First-principles data

* tetragonal Al3FeRh4 [P4/mmm]: r2SCAN meta-GGA nearest-neighbour Fe–Rh distance 2.58 Å, nearest-neighbour Rh–Al distance 2.58 Å
* Li2AlF5 [Cmcm]: r2SCAN meta-GGA nearest-neighbour Al–F distance 1.77 Å, nearest-neighbour Li–F distance 1.87 Å
* orthorhombic Pt3SiSr4 [Pmm2]: r2SCAN meta-GGA nearest-neighbour Pt–Si distance 2.38 Å, shortest Pt–Pt bond length 2.74 Å, nearest-neighbour Sr–Pt distance 3.09 Å
* monoclinic Ba3Cu2Ga3 [C2/m]: r2SCAN meta-GGA nearest-neighbour Cu–Ga distance 2.44 Å, nearest-neighbour Ba–Cu distance 3.13 Å, nearest-neighbour Ba–Ga distance 3.46 Å